First-principles data

At the ωB97X-D3(BJ) level, the gas-phase ligand exchange Ir(Me-amd)(CO)2 + Si2H6 → IrH(CO)2 + CH3NC(CH3)N(CH3)SiH2SiH3 (Me-amd: N,N'-dimethylacetamidinate) shows an entropy change at 298 K and 1 bar from the separated reactants to the singlet activated complex of step 2 of 2 of -190.4 J/(mol K) and a ΔZPE‡ relative to separated reactants (singlet path, step 2 of 2) of 7.1 kJ/mol.

At the r2SCAN+rVV10 level, ZrO2 in the tetragonal P42/nmc phase with 3.12% silicon and 3.12% titanium substitution on the cation sublattice (zero stress, one Zr30SiTiO64 special quasirandom structure (SQS)) (remark: not checked against measurements) shows a tr(ε_∞)/3 of 5.07.

According to PBEsol on rescaled r2SCAN geometries, a freestanding 2.99-nm-thick (0001)-oriented thin film of Cu2Al3 in No. 164 ([1-100] transport at 300 K, 30 atomic layers, two Al-terminated surfaces with an as-cut outer Al–Cu interlayer distance of 0.95 Å) (remark: not checked against measurements; run without spin, though it may be magnetic) has a ballistic Landauer conductance per width of 23.9 G₀/nm, an area-specific ballistic conductance G_bal/A of 0.619 ×10¹⁵ S/m², a ballistic conductance per unit area normalised by its bulk value of 1.05 and a relative conductivity σ/σ_bulk (constant-τ approximation, same τ for both) of 0.826.

According to PBEsol on HSE06 geometries, the Ga–N complex (Ga_In–N_O) in bixbyite In2O3 in No. 206 (charge 0, spin 1/2, on the In site with 6 O at a mean 2.19 Å, about C1 symmetry, nucleus: In with 5 O at 2.15 to 2.23 Å and 1 N at 2.18 Å, 2.18 Å from the atom with the most spin) has a spin-up minus spin-down electron count in the atom's Voronoi cell of -0.006 electrons.

At the HSE06 ΔSCF on r2SCAN+rVV10 geometries level, a surface Zn atom (bonded to 3 O, and to Cl of the adsorbate; 0.1 Å below the adsorbate-free surface's top heavy atom; one of 2 alike) beside intact adsorbed HfCl4 on clean wz-ZnO(10-10) surface (at a coverage of 0.75/nm²) (remark: its lab check passed, but had no case like this; its calibration, in a metal, may not carry over) shows a binding energy E_b of the zinc 2p3/2 level with respect to the vacuum level of the surface without adsorbates (calibrated to one measured line) of 1027.20 eV.

According to rev-vdW-DF2, H2 adsorbed on Ir(111) precovered with 7.8 CO per nm² (1.03 nm² cell) has an adsorbate net charge from Bader charge analysis of 0.01 e, an adsorption-induced work function change of -0.01 eV and an upper end of the adsorbate's harmonic vibrational spectrum of 4298 cm⁻¹.

According to HSE06, Ba on Hf's site next to a vacancy of O in monoclinic HfO2 in P21/c (on the O site with 3 Hf neighbours at a mean 2.08 Å, net spin 0 μB at charge +2 and 1 μB at charge +1) (remark: one charge is never the lowest (negative U); from an extrapolated curve; such values missed their lab check) has a structural relaxation energy of the q = +2 state from the atomic positions of the q = +1 state of 2.76 eV and a structural relaxation energy of the q = +1 state from the atomic positions of the q = +2 state of 4.53 eV.

According to RPBE ΔSCF on r2SCAN+rVV10 geometries, an N atom (in NH2; bonded to 2 H, and to 3 Ta of the surface) of the adsorbed product of the step NH3 → NH2* + H* (NH3 dissociates at a bond to H) on bare Ta(110) slab (at a coverage of 0.81/nm²) (remark: not checked against measurements; the product may have lower forms) has a work-function-corrected N 1s binding energy shift vs. N with 3 bonded H neighbours in NH3 vapour (Φ of the adsorbate-free surface added) of -2.29 eV.

According to RPBE, near-interface V_O, amorphous SiO2 on 1L MoS2 (3.2 Å into the amorphous SiO2 from interface 1, total charge 0, reaction: Si-Si + H2O → Si-OH + H-Si) (remark: one path at one site in one model; an end point may not be fully relaxed; may include a change elsewhere in the stack; not checked against measurements) has a transition-state energy relative to the isolated neutral site and gas-phase H2O of 1.33 eV and an E_FS relative to neutral site + H2O(g) of -1.00 eV.

According to HSE06, an O vacancy with added H near the interface of amorphous Al2O3 on β-Ga2O3(-201) (at a depth of 3.1 Å in amorphous Al2O3 from interface 1) (remark: one site in one model; a lower structure may be missing; not checked against measurements) has a binding energy (positive if bound) relative to interstitial H 5.3 Å into the amorphous Al2O3 (Fermi level at the CBM of β-Ga2O3) of 0.79 eV.

According to HSE06, Si on C's site near the interface of nitrided SiO2 on the polar faces of 4H-SiC (0.7 Å into the 4H-SiC from interface 1, the Si face, (0001), of 4H-SiC against nitrided SiO2, at a site bonded to 4 Si) (remark: one site in one model; one charge is only metastable; includes a wider rearrangement of the stack; its rebonding leaves an atom further out short of a bond; not converged with the cell's size; this method missed its lab check; includes rebonding) has a ΔQ between the relaxed geometries of charge states +4 and +2 of 24.4 amu^½ Å.

According to rev-vdW-DF2, the band of the wag of NH2 bonded to two Si (one mode per cell) at the reacting site before the step N-MoF5* + N2H4 → N-MoF4(NHNH2)* + HF (earlier: MoF6 binds at N-H and loses F as HF; one surface proton had also moved) on β-Si3N4(0001) functionalized with NH2 at 6.0/nm² and NH at 6.0/nm² (1.5 nm² supercell) (remark: not checked against measurements) has an infrared intensity I_⊥ (per cell, field perpendicular to the surface plane) of 14 km/mol.

According to PBEsol, AlN (wurtzite), Ca content 8.33% and Zr content 8.33% of cation sites (film orientation (0001), +2% biaxial strain, single quasi-random Al40Ca4Zr4N48 supercell, lowest unconstrained path located for switching 48 formula units) (remark: not checked against measurements) has a switching barrier E_b of 58.8 meV per formula unit.

According to transition-state theory with Eckart tunneling on ωB97M-V//ωB97X-D3(BJ), the gas-phase protolysis MoF5 + H2O2 → Mo(OOH)F4 + HF (remark: this method missed its lab check on rates) has a log10 of the fraction of collisions leading to reaction at 100 °C (high-pressure limit) of -5.7, a log10 of the fraction of collisions leading to reaction at 200 °C (high-pressure limit) of -5.6, a log10 of the fraction of collisions leading to reaction at 300 °C (high-pressure limit) of -5.6 and a log10 of the fraction of collisions leading to reaction at 400 °C (high-pressure limit) of -5.5.

At the r2SCAN level, Al on Ge's site next to interstitial H in diamond-cubic Ge in Fd-3m (at the measured lattice, charge 0, Cs symmetry, atom: the defect's H, with 1 Ge and 1 Al as neighbours) (remark: the cell may be too small) shows a largest principal self-force constant with all other atoms frozen of 16.4 eV/Å², an on-site force constant along the intermediate principal axis (all other atoms fixed) of 1.37 eV/Å², a lowest eigenvalue of the single-atom Hessian (all other atoms frozen) of 0.37 eV/Å² and a harmonic ZPE(H) − ZPE(D) of 54 meV.

According to DD-r2SCAN, manganese replacing yttrium in cubic yttrium oxide (Y site with O coordination number 6 and average bond distance 2.28 Å, supercell moment 3 μB for charge +1, 4 μB for charge 0) (remark: such values missed their lab check) has a structural relaxation energy of the q = +1 state from the atomic positions of the q = 0 state of 1.50 eV, a Huang-Rhys parameter for charge state +1, from the relaxed geometry of charge state 0 of 33, an effective vibrational quantum ħΩ at charge +1 along the generalized coordinate Q between charge states +1 and 0 of 42 meV, a structural relaxation energy of the q = 0 state from the atomic positions of the q = +1 state of 1.72 eV, a Huang-Rhys parameter for charge state 0, from the relaxed geometry of charge state +1 of 48 and an effective vibrational quantum ħΩ at charge 0 along the generalized coordinate Q between charge states +1 and 0 of 32 meV.

At the transition-state theory on r2SCAN+rVV10 level, a lone Cu adatom at a step of Pt(100) whose edge runs along a close-packed row (remark: this method missed its lab check on barriers; the program warned about an electronic state; the prefactor is assumed, and may be tenfold off) shows a push-out rate per path for descending the step at 25 °C of 2e-07 s⁻¹, a push-out rate per path for descending the step at 100 °C of 0.0015 s⁻¹, a push-out rate per path for descending the step at 250 °C of 40 s⁻¹ and a push-out rate per path for descending the step at 400 °C of 11000 s⁻¹.

At the rev-vdW-DF2 level, a parallel bilayer of CdI2-type ZnI2 in AbC CaB stacking (site order: bottom to top, uppercase = anion) (remark: not checked against measurements; sensitive to the choice of valence shells) shows an E − E(AbC AbC) of 70.91 meV per unit cell and an interlayer spacing d (between the facing atomic planes) of 4.156 Å.

According to r2SCAN on HSE06 geometries, Fe incorporated on the Hf sublattice (Fe_Hf) in hafnon (HfSiO4) (charge -1, spin 5/2, about D2d symmetry, nucleus: Si with 4 O at 1.62 to 1.63 Å, 3.56 Å from the atom with the most spin, mean of 4 alike) has a spin-up minus spin-down electron count in the atom's Voronoi cell of 0.006 electrons.

At the HSE06 on r2SCAN geometries level, an O atom (bonded to 3 In and 1 Ga; 3.17 Å from the defect) at an O vacancy (charge 0; the missing O was bonded to 2 In and 1 Ga; nearest metals Ga at 1.6 Å, In at 1.8 Å, In at 2.5 Å, In at 3.3 Å and In at 3.5 Å) in amorphous In-Ga-Zn-O (In:Ga:Zn = 4:1:1) (remark: such values missed their lab check; a learned potential made the glass; the sign means little, as η is near 1) shows a ¹⁷O quadrupole coupling constant (C_Q) of 2.18 MHz.

According to HSE06 ΔSCF on r2SCAN geometries, an O atom (neighbours In at 2.09 Å (which has 6 O), In at 2.10 Å (5 O), In at 2.22 Å (5 O); 2.62 Å from the defect) at an O vacancy holding one H (charge -1; as H on metal; the missing O was bonded to 3 In and 1 Zn; nearest metals In at 2.0 Å, In at 2.0 Å, Zn at 2.3 Å, In at 2.7 Å and Zn at 3.2 Å) in amorphous In-Ga-Zn-O (In:Ga:Zn = 4:2:3) (remark: not checked against measurements; a learned potential made the glass; it may ionize in a larger cell; metals trap two of the electrons, and in HSE06 such forms are almost never as stable as charge +1; without the cell's charged background, about 0.2 eV higher per unit of positive charge) has an oxygen 1s core-level binding energy minus its mean value in the film without defects of -1.30 eV.

At the r2SCAN level, migration of the B interstitial in VC in No. 225 (rate-limiting transition state for 3D diffusion, B adjacent to 2 C) (remark: run without spin, though r2SCAN would give the crystal moments) shows a Bader charge on B of 1.25 e and a B Bader volume of 3.4 Å^3.

According to HSE06 on r2SCAN geometries, an O atom (bonded to 2 Ga and 1 Zn; 3.04 Å from the defect) at interstitial H (charge -1; as H on metal; nearest metals Zn at 1.7 Å, Zn at 1.7 Å, Zn at 3.2 Å, Ga at 3.3 Å and Ga at 3.3 Å) in amorphous Ga-Zn oxide (Ga:Zn = 1:1) (remark: such values missed their lab check; a learned potential made the glass; usually not the lowest form at this charge) has a ¹⁷O quadrupole coupling constant (C_Q) of 5.49 MHz.

At the ωB97X-D3(BJ) level, the transition state for the gas-phase ligand-exchange reaction SiH2I2 + Al(CH3)2Cl → SiHClI2 + AlH(CH3)2 (along the singlet reaction coordinate) shows an absolute frequency of the imaginary mode of 62 cm⁻¹, a Si–Al distance for the extra bond between the two reactants of 2.90 Å, a Mayer bond order of the additional Si–Al bond between the two reactants of 0.17 and a Hirshfeld charge of the first reactant fragment of -0.11 e.

According to r2SCAN on r2SCAN+rVV10 geometries, a C atom (in C2H6N; bonded to 3 H and N; C-N 1.42 Å) of the adsorbed product of the step Ti(NMe2)4 → Ti(NMe2)3* + NMe2* on pristine AlN (10-10) facet (at a coverage of 1.08/nm²) (remark: the product may have lower forms) has a net Bader charge of the carbon atom in the ground state of 0.41 e, a Bader charge on C in the core-hole state, including the charge of the hole of -0.73 e and a Bader electrons gained by the adsorbate upon core-hole creation (overestimates the charge transfer) of 0.17.

According to harmonic transition-state theory on optB88-vdW//rev-vdW-DF2, the dissociation of adsorbed SiCl3OH into adsorbed SiCl2OH and Cl on the O-covered, Si-terminated Mo3Si(110) surface (11.8 O nm⁻²) (1.35 nm² surface supercell) (remark: the same calculation in rev-vdW-DF2 missed its lab check on clean surfaces' barriers; the surface itself rearranges; the layer rearranges into a lower form than its reference; the layer has a lower arrangement that the search missed) has a log10 k_b (s⁻¹ per site, unit coverages) at 300 °C of 1.9.

At the r2SCAN level, the fluorine–oxygen-vacancy complex in the vicinity of the Si(001)–Si4O5N2 interface (0.6 Å deep in Si, measured from interface 2) (remark: one site in one model; the same calculation in HSE06 missed its lab check) shows a thermodynamic charge-state transition energy (+1/0) from the top of the silicon valence band of 0.24 eV and a thermodynamic charge-state transition energy (0/-1) from the top of the silicon valence band of 0.67 eV.

According to HSE06, Co incorporated on the Ge sublattice (Co_Ge) in rutile GeO2 in No. 136 (charge -2, spin 3/2, about D2h symmetry, nucleus: Ge with 6 O at 1.81 to 1.96 Å, 3.4 Å from the atom with the most spin, mean of 4 alike) (remark: the isotropic part lacks core polarization) has an isotropic ⁷³Ge hyperfine constant of -0.92 MHz and a ⁷³Ge anisotropic hf coupling A_aniso (A∥ = A_iso + 2A_aniso) of -0.07 MHz.

At the r2SCAN+rVV10 level, the reaction O-H* + Sn(iPr)(NMe2)3 → O-Sn(iPr)(NMe2)2* + HNMe2 (first ligand exchange) on amorphous InGaZnO4 with 6.9 OH per nm² (1.16 nm² cell) (remark: one patch of a glass that a learned potential made) shows a calculated gap between the highest occupied and lowest unoccupied levels of the unreacted thin slab (surface states included) of 1.87 eV and a calculated E_gap (thin slab, incl. surface states, TS) of 1.46 eV.

At the r2SCAN+rVV10 level, a shorted metal-ferroelectric-metal structure of Pca2_1 Hf0.5Zr0.5O2(001) with Mo(110) as top and bottom electrodes (8 cation planes thick, ordered alloy, bcc Mo strained to fit the film, abrupt single-domain model, polarization counted from cubic fluorite, with Nb in place of the metal of the electrode's first plane at its top interface, polarized away from the top interface, at the interface that the polarization points toward) (remark: not checked against measurements) shows an areal density of Hf(film)–Mo(electrode) contacts of 13.9 per nm², a d_min(Hf_film–Mo_electrode) of 2.79 Å and an average length of interfacial contacts between Hf atoms of the film and Mo atoms of the electrode of 3.24 Å.

At the DD-PBE0 on HSE06 geometries level, Ir on Ti's site in tetragonal SrTiO3 in I4/mcm (charge +2, spin 3/2, about C1 symmetry, nucleus: Ir with 6 O at 1.89 to 1.92 Å, part of the defect and with the most spin) (remark: transition-metal guests' couplings missed their lab check; some of the distortion may be the host's own; the orbital term is left out, and may be large; the isotropic part lacks core polarization) shows an anisotropic ¹⁹³Ir hyperfine constant b (A∥ = a + 2b) of 0.05 MHz.

According to rev-vdW-DF2, Al(N(CH3)2)(acac) adsorbed on Al/Cu-terminated θ-CuAl2(101) (acac: acetylacetonate) has an adsorbate net charge from Bader charge analysis of -0.95 e, a ΔWF on adsorption, 1.88 nm² per adsorbate of -0.43 eV and an upper end of the adsorbate's harmonic vibrational spectrum of 3049 cm⁻¹.